formula & symmetry & system & functional & result \\
\hline
La2GaAlO6 & C2/m & -0.5% biaxial strain in the (001) plane & LDA & unit-cell edge length a 9.246 Å; b 5.332 Å; lattice parameter c 5.411 Å; ρ$_{calc}$ 7.177 g/cm³; average nearest-neighbour interatomic distance 1.990 Å; shortest Al nearest-neighbour distance 1.878 Å \\
Mn$_{3}$HgTe$_{4}$ & P$\bar{4}$3m, cubic & at 2 GPa & PBEsol & unit-cell edge length a 6.207 Å; ρ$_{calc}$ 6.080 g/cm³; average nearest-neighbour interatomic distance 2.672 Å; Mn-site bond length averaged over the 4 nearest neighbours 2.655 Å \\